{"formula": "ruthenium metal (Ru)", "sg": "P6₃/mmc", "case": "sulfur interstitial, S₂ partial pressure of 1 bar, provided no compound precipitates", "xc": "r2SCAN+rVV10 on rescaled r2SCAN geometries", "remark": "not checked against measurements; the small cell strains the interstitial, raising its energy", "log10 of the sulfur solubility (atoms per host atom) at 100 °C": -50.5, "log10 of the sulfur solubility (atoms per host atom) at 400 °C": -30.4, "log10 of the sulfur solubility (atoms per host atom) at 800 °C": -21.0}
{"formula": "TiSi2", "sg": "Cmcm", "case": "interstitial S, under 1 bar each of H2S and H2, if no compound forms", "xc": "RPBE on rescaled r2SCAN geometries", "remark": "not checked against measurements", "log10 of the sulfur solubility (atoms per host atom) at 100 °C": -69.4, "log10 of the sulfur solubility (atoms per host atom) at 400 °C": -39.6, "log10 of the sulfur solubility (atoms per host atom) at 800 °C": -25.7}
{"formula": "tantalum heminitride (Ta₂N)", "sg": "P3̄1m", "case": "sulfur interstitial, S on the N site with the host atom pushed off it, p(S₂) = 1 bar, assuming no compound formation", "xc": "PBEsol on rescaled r2SCAN geometries", "remark": "not checked against measurements; the lowest interstitial has a host atom off its site, which may take a high barrier to reach; in the undisturbed crystal it would dissolve less, bind to vacancies more strongly and perhaps move faster", "log10 of the sulfur solubility (atoms per host atom) at 100 °C": -29.6, "log10 of the sulfur solubility (atoms per host atom) at 400 °C": -18.8, "log10 of the sulfur solubility (atoms per host atom) at 800 °C": -13.8}
{"formula": "tantalum mononitride (TaN)", "sg": "P6̄m2", "case": "sulfur interstitial, S on the N site with the host atom pushed off it, p(H₂S) = p(H₂) = 1 bar, assuming no compound formation", "xc": "DFT-r2SCAN", "remark": "not checked against measurements; the small cell strains the interstitial, raising its energy", "log10 of the sulfur solubility (atoms per host atom) at 100 °C": -96.6, "log10 of the sulfur solubility (atoms per host atom) at 400 °C": -54.7, "log10 of the sulfur solubility (atoms per host atom) at 800 °C": -35.2}